formula & case & functional & remark & transition level above valence band of amorphous In2O3 (+4/+2) [eV] \\
\hline
O vacancy decorated with 2 H atoms near the amorphous HfO$_{2}$/amorphous In$_{2}$O$_{3}$ interface & in the amorphous In$_{2}$O$_{3}$, 2.4 Å away from interface 1 & HISS & one site in one model; the glass itself may hold the carrier; the passivant doesn't stay bonded at the defect; a nearby site is lower; a lower state of another sort isn't counted; the same calculation in HSE06 missed its lab check & 2.73 \\